DFT results

compound; symmetry; case; method; result
NaCaI3; P-6c2; -; r²SCAN+rVV10; energy of formation -1.7 eV per atom
Rh2NbIn; P4/mmm; -; r2SCAN; "field gradient Vzz (In) -4.22 ×10²¹ V/m²; field gradient's asymmetry (In) 0.00; quadrupole coupling size (In) 78.7 MHz; highest NQR line (In) 13.1 MHz"
NiRh4; I4/m; -; r2SCAN; "log moment slope with log volume 4.17; hydrostatic bulk modulus 258 GPa"
La3Ir2Si2; Cmcm; -; r2SCAN; "elastic constant (C11) 183 GPa; elastic constant (C12) 69.7 GPa; elastic constant (C13) 80.9 GPa; elastic constant (C22) 142 GPa; elastic constant (C23) 64.7 GPa; elastic constant (C33) 132 GPa"
Sr2BiGaO6; I4/m; -; HSE06; "calculated least direct gap 1.82 eV; calculated band gap with spin-orbit coupling 1.79 eV; calculated least direct gap with spin-orbit coupling 1.85 eV"
Ga2SbTe4; P4/nnc; 121Sb Mössbauer spectrum; r²SCAN+rVV10; "isomer shift against InSb (Sb) -5.90 mm/s; quadrupole coupling (Sb) 9.45 mm/s; field gradient Vzz (Sb) -21.5 ×10²¹ V/m²; field gradient's asymmetry (Sb) 0.00"
ZrTaCr; Imma; -; r2SCAN; net moment 0.0 μB per atom
Sr2InBi4; P-4m2; -; r²SCAN+rVV10; "nearest neighbours (In–Bi) 2.93 Å; nearest neighbours (Bi–Bi) 3.21 Å; nearest neighbours (Sr–Bi) 3.43 Å"